Simulation summary

When a C atom (in C11H10Co2O5; bonded to O and Co, and to 3 Mo of the surface; one of 4 alike) of the adsorbed product of the step CCTBA → CO* + C11H10Co2O5* (CCTBA dissociates at its Co-C bond) on pristine Mo(110) (areal coverage of 0.89 per square nanometer) is calculated with r2SCAN+rVV10 (remark: the product may have lower forms), the bond length C-O is 1.27 Å, the bond length C-Co is 1.91 Å, the shortest bond length C-Mo (to the surface) is 2.13 Å, the longest bond length C-Mo (to the surface) is 2.35 Å and the height above the adsorbate-free surface's top heavy atom is 1.7 Å.
We ran HSE06 on r2SCAN geometries on a Ga atom (bonded to 4 O; 3.07 Å from the defect) (the lower in coupling of 2 such) at an O vacancy (charge +2; the missing O was bonded to 1 Ga and 2 Zn; nearest metals Zn at 2.3 Å, Zn at 2.4 Å, Zn at 2.9 Å, Ga at 3.0 Å and Ga at 3.1 Å) in amorphous multicomponent oxide with In, Ga and Zn cations in a mole ratio of 1:3:6 (remark: such values missed their lab check; a learned potential made the glass; includes a lasting rearrangement of the glass) and found that its quadrupole coupling C_Q of ⁷¹Ga is -18.3 MHz.
We ran LAK on r2SCAN geometries on an O atom (bonded to 4 Zn; 3.68 Å from the defect) at interstitial H (charge -1; as H on metal; nearest metals Zn at 1.7 Å, Zn at 1.8 Å, Zn at 2.2 Å, Zn at 2.7 Å and Zn at 2.7 Å) in non-crystalline In-Zn oxide of metal composition In:Zn = 1:5 (remark: such values missed their lab check; a learned potential made the glass; usually not the lowest form at this charge; the sign means little, as η is near 1) and found that its quadrupole coupling C_Q of ¹⁷O is -2.04 MHz.
We ran optB88-vdW//rev-vdW-DF2 on the reaction Al(CH3CH(CH2)CH3)3I* + ZrI3* → Al(CH3CH(CH2)CH3)2I* + Zr(CH3CH(CH2)CH3)I3* on Al-terminated D023-ZrAl3(110) (remark: this method puts whole depositions too far uphill; an adsorbate has partly split) and found that its reaction energy (each species adsorbed separately) is -0.35 eV.
We ran r2SCAN molecular dynamics on the recoil ejection of HfCl4 from the surface of initially clean amorphous HfO₂ in which O is replaced by 2 Cl, 7.5 per square nanometre (collective kick of the HfCl₄ unit (shared ligands in) along the surface normal, outward, 2 Hf–Cl and 1 Cl–Hf bonds to the surface, Hf at −1.39 Å relative to the highest atom, 1.19 nm² cell, 0 K, one 5.693 eV trajectory) (remark: a learned potential made the glass) and found that its kinetic energy of the HfCl4 along the normal (at 29.04 fs) is 4.91 eV, its kinetic energy of the HfCl4 along the normal (at 59.04 fs) is 3.93 eV, its kinetic energy of the HfCl4 along the normal (at 95.04 fs) is 3.33 eV, its kinetic energy of the HfCl4 along the normal (at 131.04 fs) is 3.05 eV, its kinetic energy of the HfCl4 along the normal (at 167.04 fs) is 2.73 eV and its kinetic energy of the HfCl4 along the normal (at 206.04 fs) is 2.44 eV.
We ran rev-vdW-DF2 on the elementary reaction cyclo[CH₂CH₂CH₂CH₂CHCH]_ads → cyclo[CH₂CH₂CH₂CHCHCH]_ads + H_ads over Mo/Si-terminated tetragonal-phase MoSi₂(110) (remark: this method missed its lab check) and found that its activation barrier from the adsorbed reactant is 0.73 eV and its energy of the transition state relative to the gas-phase reactant is -0.63 eV.
When gaseous Hf(OMe)4(PMe3) (name: tetramethoxo(trimethylphosphine)hafnium) is calculated with PBE0-D3(BJ)//ωB97X-D3(BJ) (remark: not checked against measurements), the vertical ionization energy is 8.15 eV and the adiabatic ionization energy is 7.19 eV.
When an O atom (bonded to 2 In, 1 Ga and 1 Zn; 2.71 Å from the defect) at an O vacancy (charge 0; the missing O was bonded to 1 In, 1 Ga and 1 Zn; nearest metals In at 1.8 Å, Ga at 2.0 Å, Zn at 2.2 Å, In at 3.3 Å and In at 3.5 Å) in amorphous multicomponent oxide with In, Ga and Zn cations in a mole ratio of 2:3:1 is calculated with LAK on r2SCAN geometries (remark: such values missed their lab check; a learned potential made the glass; includes a lasting rearrangement of the glass), the quadrupole coupling C_Q of ¹⁷O is -1.83 MHz.
When an O atom (in a molecule with no bond to the surface; bonded to H and O; accepting an H bond from O) of intact adsorbed H2O2 on hydroxylated α-Al₂O₃(0001) surface with 15.3 bridging OH groups per nm² (areal coverage of 0.73 per square nanometer) is calculated with r2SCAN ΔSCF on r2SCAN+rVV10 geometries (remark: not checked against measurements), the initial-state part of the O 1s shift (relative to O bonded to H and O in gaseous H2O2) is -0.29 eV.
When the gas-phase dissociative ionization e⁻ + MnCp(CO)2(PH3) → MnCp(CO)2⁺ + PH3 + 2 e⁻ is calculated with ωB97M-V//ωB97X-D3(BJ) (remark: not checked against measurements; the double hybrid and the other functionals disagree; a ground state's spin is unsure), the thermochemical threshold energy at 0 K is 7.90 eV.
When Cr on C's site in C in Fd-3m (in its lowest form at each charge) is calculated with r2SCAN, the lowest principal value of the elastic dipole (positive if it expands the crystal) (charge -1, Fermi level at the valence band top) is 26.6 eV, the middle principal value of the elastic dipole (positive if it expands the crystal) (charge -1, Fermi level at the valence band top) is 26.6 eV and the highest principal value of the elastic dipole (positive if it expands the crystal) (charge -1, Fermi level at the valence band top) is 33.3 eV.
When W on Hf's site in HfSiO4 in I41/amd is calculated with r2SCAN with HSE06 band edges (remark: a further charge may be stable), the highest stable charge is 2 e and the lowest stable charge is -4 e.
We ran PBEsol on HSE06 geometries on a S–S defect pair (SP–SP) in zinc-blende GaP (charge +1, spin 1/2, about C2v symmetry, nucleus: P with 4 Ga at 2.36 Å, 5.97 Å from the atom with the most spin, mean of 4 alike) (remark: this charge is never the stable one) and found that its net spin on the atom (in its Voronoi cell) is 0.009 electrons.
When an O dangling bond (backed by one Al) with added H near the interface of amorphous Al2O3 on monolayer MoS2 (0.3 Å into the amorphous Al2O3 from interface 2) is calculated with r2SCAN+rVV10 (remark: one site in one model; includes a wider rearrangement of the stack; the carrier is trapped on other atoms nearby; a lower structure may be missing; a form with H as a separate proton is probably lower; not checked against measurements), the binding energy (positive if bound) relative to a free H atom (charge 0 before and after) is 4.87 eV.
When migration of the Cl interstitial in RuTi in Pm3̄m, cubic (p(HCl) = p(H₂) = 1 bar, assuming a dilute solution and no compound formation) is calculated with r2SCAN + harmonic transition-state theory (remark: not checked against measurements), the log10 of the permeability in atoms/(m s) (100 °C) is -81.8, the log10 of the permeability in atoms/(m s) (400 °C) is -37.7 and the log10 of the permeability in atoms/(m s) (800 °C) is -17.2.
We ran harmonic transition-state theory on r2SCAN+rVV10//rev-vdW-DF2 on the reaction cyclo[CCCCHCHCH]* → CCHCHCHCC* on Si/Ti-terminated C54-TiSi2(131) (axes a < b < c) (remark: the same calculation in rev-vdW-DF2 missed its lab check on barriers) and found that its log10 of the forward rate constant in s⁻¹ (200 °C) is 0.1, its log10 of the forward rate constant in s⁻¹ (300 °C) is 2.3, its log10 of the forward rate constant in s⁻¹ (400 °C) is 3.9 and its log10 of the backward rate constant in s⁻¹ (300 °C) is 0.9.